DFT results

ordered Ba3Si0.5Ge0.5O5 (I-42m, No. 121)
functional: PBEsol
V/N: 16.5 Å³ per atom

CoRuCu2Al8 (I4/mmm, No. 139)
functional: PW91
density of states within about 0.4 eV of the Fermi energy: 0.508 states/eV per atom

SnSiTe (P4/nmm, No. 129), Br_Te, substitution level 1/8
functional: r2SCAN+rVV10
density of states within about 0.4 eV of the Fermi energy: 0.356 states/eV per atom

TaVO4 (Cmmm, No. 65), (010) surface, 10.1 Å thick
functional: PBE
surface energy: 0.50 J m⁻²

ordered W0.5Mo0.5SSe (P-6m2, No. 187), P_S, substitution level 1/8
functional: MACE-MPA-0+D3(BJ) (machine-learned potential)
energy of substitution: 1.55 eV

Ga2Al2SnO8 (C2/m, No. 12), neutral Vac_O (site 3 of 4), 39 atoms per supercell
functional: r2SCAN
largest displacement of a host atom: 0.171 Å

Bi2Sb2Se3Te3 (Cm), (010) surface, 4.2 Å film
functional: PBEsol
electron affinity χ: 3.22 eV

WPdSi (Pnma, No. 62), (001) surface, 14.9 Å thick
functional: PBE
average nearest-neighbor distance: 2.461 Å
slab thickness d between the centres of the outermost atoms: 13.62 Å
closest atom–atom distance: 2.349 Å

InGaAlN3 (P3m1, No. 156), (11-20) surface, 9.9 Å thick
functional: PBE
computed lowest direct band-gap energy E_dir: 0.981 eV

Ta5NbC6 (C2/m, No. 12), (100) surface, 14.2 Å thick
functional: r2SCAN
work function φ: 4.06 eV

MgZnCdO3 (Cm, No. 8)
functional: PBE+D2
remark: doubtful: it includes the strain energy of another functional's geometry
E_f: -1.72 eV/atom

CdTe, (110) film, about 14 Å thick, with S for the outermost Te
functional: PBEsol
computed lowest direct band-gap energy E_dir: 0.827 eV